DFT results

According to MS-PBEl, CoNi2Al3 (space group P4/mmm) has a formation energy from the elements of -0.67 eV per atom.
According to PET-OMAD-S (machine-learned potential), rock-salt cadmium oxide ((110) in-plane biaxial strain of -2.25%) has a minimum optical phonon frequency ω_min at the Γ point (imaginary modes negative) of 246.0 1/cm.
At the PBEsol level, Zr2AuAl2 (space group P4/mbm) shows a minimum optical phonon frequency ω_min at the Γ point (imaginary modes negative) of 51.44 1/cm, a phonon-induced electrical resistivity parallel to the basal plane at room temperature of 102.4 μΩ-cm, an e-ph resistivity at room temperature (I ∥ c) of 31.68 μΩ-cm, an electron-phonon coupling constant λ of 0.294 and an electronic MFP λ_e (T = 300 K) of 6.347 nm.
At the PBEsol level, Sc3NbO (space group Pm-3m) shows an isotropically averaged Drude plasma energy of 3.810 eV, a directionally averaged resistivity–mean free path product of 9.800 10⁻¹⁶ Ω m², a Poisson's ratio from the Hill-averaged bulk and shear moduli of 0.284, a longitudinal sound velocity v_l (polycrystalline) of 6.245 km/s, a v_t (polycrystal) of 3.427 km/s and an elastic-constant Debye temperature T_D of 444.6 K.